Calculated properties

crystal	space group	case	functional	remark	result
strontium pyroniobate	Cmcm	electron carriers	HSE06 + spin-orbit coupling	-	S (600 K, doping 1e+18 cm⁻³) -572 uV/K; S (600 K, doping 1e+19 cm⁻³) -375 uV/K; S (600 K, doping 1e+20 cm⁻³) -189 uV/K; S (600 K, doping 1e+21 cm⁻³) -78 uV/K
kukharenkoite-(La) (Ba₂La(CO₃)₃F)	-	valence-band holes	r²SCAN + spin-orbit coupling	-	S (600 K, doping 1e+18 cm⁻³) 670 uV/K; S (600 K, doping 1e+19 cm⁻³) 471 uV/K; S (600 K, doping 1e+20 cm⁻³) 273 uV/K; S (600 K, doping 1e+21 cm⁻³) 89 uV/K
T-yttrium tantalate	I4₁/a	electron carriers	HSE06 + spin-orbit coupling	-	S (600 K, doping 1e+18 cm⁻³) -779 uV/K; S (600 K, doping 1e+19 cm⁻³) -580 uV/K; S (600 K, doping 1e+20 cm⁻³) -382 uV/K; S (600 K, doping 1e+21 cm⁻³) -184 uV/K
GaRhF₆ (gallium rhodium fluoride)	R3̄	electron carriers	r²SCAN + spin-orbit coupling	-	S (600 K, doping 1e+18 cm⁻³) -799 uV/K; S (600 K, doping 1e+19 cm⁻³) -600 uV/K; S (600 K, doping 1e+20 cm⁻³) -402 uV/K; S (600 K, doping 1e+21 cm⁻³) -208 uV/K
monoclinic hafnium dioxide	P2₁/c	electron carriers	r²SCAN + spin-orbit coupling	-	S (600 K, doping 1e+18 cm⁻³) -679 uV/K; S (600 K, doping 1e+19 cm⁻³) -481 uV/K; S (600 K, doping 1e+20 cm⁻³) -287 uV/K; S (600 K, doping 1e+21 cm⁻³) -122 uV/K
AgAl5Te8	P-42m	holes	HSE06 + spin-orbit coupling	-	S (600 K, doping 1e+18 cm⁻³) 692 uV/K; S (600 K, doping 1e+19 cm⁻³) 494 uV/K; S (600 K, doping 1e+20 cm⁻³) 296 uV/K; S (600 K, doping 1e+21 cm⁻³) 108 uV/K
Sb₃SeS₃	P1̄	valence-band holes	r²SCAN + spin-orbit coupling	The undoped crystal's own electrons and holes change the coefficient by 10 μV/K or more up to 10²¹ per cm³ at 300 K, up to 10²¹ at 600 K and up to 10²¹ at 900 K, and the second set's often at heavier doping and lower temperature too. Those values, of which some even have their sign reversed, hang on the overlap, and on giving electrons and holes the same relaxation time. r2SCAN can close a real gap. HSE06 gives these bands no gap	S (600 K, doping 1e+18 cm⁻³) -3 uV/K; S (600 K, doping 1e+19 cm⁻³) -3 uV/K; S (600 K, doping 1e+20 cm⁻³) -3 uV/K; S (600 K, doping 1e+21 cm⁻³) -10 uV/K
CsZn₂(BO₃)Cl₂	R32	electron carriers	r²SCAN + spin-orbit coupling	-	S (600 K, doping 1e+18 cm⁻³) -492 uV/K; S (600 K, doping 1e+19 cm⁻³) -297 uV/K; S (600 K, doping 1e+20 cm⁻³) -123 uV/K